DFT results

Task: estimate the MS1 result for a neutral missing Al atom (11-fold site) in BaPt₄Al₆ in P6̄m2, hexagonal (33-atom host supercell, chemical potentials taken from the elemental phases) (remark: doubtful: it includes the strain energy of another functional's geometry).
Answer: defect formation energy 2.81 eV

Task: estimate the optB86b-vdW result for the (1 1 0) face of L21 MnRh₂Al (8.4-Å-thick slab).
Answer: calculated band gap 0.00 eV

Task: estimate the r2SCAN result for Ni replacing Cu in ZrCuGeAs in P4/nmm, tetragonal (on 1 of 8 sublattice sites).
Answer: lattice constant a 3.712 Å, lattice constant c 9.613 Å, mean distance from the doped site to its 8 nearest neighbours 2.545 Å and change in volume per atom -0.568 %

Task: estimate the r2SCAN result for monoclinic aluminium niobate in C2/m, monoclinic.
Answer: energy of formation -3.15 eV/atom

Task: estimate the r2SCAN+rVV10 result for a sheet of La2GeI2 in P-3m1 (3 layers).
Answer: ionization energy 5.07 eV

Task: estimate the OFR2 result for Cr₁₂Ga₂Sn in I4/m, tetragonal (remark: doubtful: it includes the strain energy of another functional's geometry).
Answer: energy of mixing from Cr4Sn and Cr4Ga in the I4/m structure 1.819 meV/atom

Q: What does WC give for Pb replacing Mo (next to 8 Ge and 2 Si) in MoGeSi in P4/mmm, tetragonal (on 1 of 8 sublattice sites)?
A: The density of states within about 0.4 eV of the Fermi level is 0.355 states/eV per atom.

Q: What does HSE06 give for Ir4MgZnAl2 in I4/mmm?
A: The density of states within about 0.4 eV of the Fermi level is 0.205 states/eV per atom.

Q: What does PET-OMAD-S (machine-learned potential) give for Bi replacing Ta in TaPd₂ in Immm, orthorhombic (on 1 of 9 sublattice sites)?
A: The substitution energy is 1.57 eV.

Q: What does LDA give for the (0 0 1) face of potassium tetrachloridoferrate(III) in P2₁/c, monoclinic (9.7-Å-thick slab)?
A: The net moment is 0.83 μB/atom.

Task: estimate the r2SCAN result for the (100) surface of Co2Zn2Ga in P4/mbm (11.8 Å film) (remark: doubtful).
Answer: density of states within about 0.2 eV of the Fermi level 0.353 states/eV per atom, spin polarisation near the Fermi level -4.36 % and largest spin moment on one atom 1.825 μB

Q: What does DD-PBE0 give for a neutral Al-on-Cr antisite defect in CrGa₂AlO₆ in R3, rhombohedral (periodic cell with 40 atoms)?
A: The calculated widest gap near the Fermi level is 5.146 eV, the calculated gap between filled and empty levels is 5.146 eV, the net spin moment of the cell is 9 μB and the largest spin moment on one atom is 2.593 μB.

Q: What does PET-OMAD-S (machine-learned potential) give for Ge replacing Si (next to 8 Mo and 2 Si) in T1-pentamolybdenum trisilicide (on 1 of 18 sublattice sites)?
A: The substitution energy is 0.92 eV.

Q: What does PBEsol give for Gd2Ge2O7 in C2/m?
A: The elastic Debye temperature is 365.6 K.

Q: What does r2SCAN give for a neutral Cs-on-Sr antisite in Cs2SrMgBi2 in P-4m2 (24-atom cell)?
A: The net spin moment of the cell is 1 μB and the largest spin moment on one atom is 0.151 μB.

Task: estimate the rev-vdW-DF2 result for a sheet of ZrTi2Sn2Se10 in C2/m (2 layers).
Answer: electron affinity 5.68 eV

Task: estimate the r2SCAN result for the (100) surface of SrPtCuAs2 in P4/nmm (8.7 Å film).
Answer: mean distance to the nearest neighbour 2.578 Å, distance between the film's outermost nuclei 7.065 Å and shortest distance between two atoms 2.389 Å

Task: estimate the HSE12s result for the (1 1 0) face of MnCo₂Al₃ in P4/mmm, tetragonal (4.0-Å-thick slab).
Answer: density of states within about 0.2 eV of the Fermi level 0.232 states/eV per atom, spin polarisation near the Fermi level -9.66 % and largest spin moment on one atom 4.181 μB

Q: What does r2SCAN give for Cd replacing In in MgTiPdIn in P4mm, tetragonal (on 1 of 8 sublattice sites)?
A: The lattice constant a is 3.102 Å, the lattice constant c is 7.523 Å, the mean distance from the doped site to its 12 nearest neighbours is 3.065 Å and the change in volume per atom is -0.403 %.

Q: What does r2SCAN give for the (1 0 0) face of Fe₄Pt₂Pd₂Ni in C2/m, monoclinic (10.7-Å-thick slab)?
A: The mean distance to the nearest neighbour is 2.538 Å, the distance between the film's outermost nuclei is 9.712 Å and the shortest distance between two atoms is 2.449 Å.

Task: estimate the r2SCAN result for Zr₂NbBi in P4/mmm, tetragonal.
Answer: energy of formation -0.25 eV/atom

Task: estimate the vdW-DF-cx result for Mo₂RuAl₅ in P4/mmm, tetragonal.
Answer: density of states within about 0.4 eV of the Fermi level 0.728 states/eV per atom

Task: estimate the HSE06 result for the (112̄0) face of C40 titanium disilicide in P6₂22, hexagonal (6.2-Å-thick slab).
Answer: density of states within about 0.2 eV of the Fermi level 0.447 states/eV per atom

Task: estimate the HISS result for Po replacing S in a sheet of Re₂SSeTe₂ (on 1 of 6 sublattice sites) (remark: doubtful: the cell isn't fully relaxed).
Answer: ionization energy 5.69 eV